Calculated properties

According to PET-OMat-S (machine-learned potential), NiAl7 (No. 187) has an atomic volume of 15.5 Å3/atom.